Q: What does HSE06 on r2SCAN geometries give for a Ga atom (with a share of the trapped electrons; neighbours O at 1.85, 1.96 and 2.06 Å; nearest metal Zn at 2.41 Å; 1.71 Å from the defect) at an O vacancy (charge 0; the missing O was bonded to 2 Ga and 1 Zn; nearest metals Ga at 1.7 Å, Ga at 1.8 Å, Zn at 1.9 Å, Zn at 2.9 Å and Zn at 3.6 Å) in low-density a-InGaZnO₄ (ρ = 5.24 g/cm³) (remark: such values missed their lab check; a learned potential made the glass)?
A: The quadrupole coupling C_Q of ⁷¹Ga is -35.2 MHz and the field-gradient asymmetry η is 0.55.